Computed values

Formula	System	Method	Remark	Result
5-layer stack of WS2 in AbA BcB AbA BcB CaC stacking	bottom-up stacking notation, uppercase anions	HSE06 on r2SCAN+rVV10 geometries	not checked against measurements	conduction band minimum at K relative to the top vacuum level -3.902 eV; share of the CBM partial charge density in layer 1 from the bottom 0.00 %; share of the CBM partial charge density in layer 2 from the bottom 0.00 %; share of the CBM partial charge density in layer 3 from the bottom 100 %; share of the CBM partial charge density in layer 4 from the bottom 0.00 %; share of the CBM partial charge density in layer 5 from the bottom 0.00 %
5-layer MoS$_2$ slab with the stacking sequence AbA BcB AbA CaC AcA	bottom-up stacking notation, uppercase anions	rev-vdW-DF2 with spin-orbit coupling	not checked against measurements	conduction band edge at a fraction 0.53 of the path from Γ to K with respect to the vacuum level above the slab -4.561 eV; share of the CBM partial charge density in layer 1 from the bottom 3 %; share of the CBM partial charge density in layer 2 from the bottom 8 %; share of the CBM partial charge density in layer 3 from the bottom 24 %; share of the CBM partial charge density in layer 4 from the bottom 46 %; share of the CBM partial charge density in layer 5 from the bottom 19 %
5-layer stack of BN in Ab Ca Bc Ca Ab stacking	bottom-up stacking notation, uppercase anions	HSE06 on r2SCAN+rVV10 geometries	not checked against measurements	energy of the conduction band bottom at M with the top-side vacuum level set to zero -0.884 eV; share of the CBM partial charge density in layer 1 from the bottom 16 %; share of the CBM partial charge density in layer 2 from the bottom 22 %; share of the CBM partial charge density in layer 3 from the bottom 24 %; share of the CBM partial charge density in layer 4 from the bottom 22 %; share of the CBM partial charge density in layer 5 from the bottom 16 %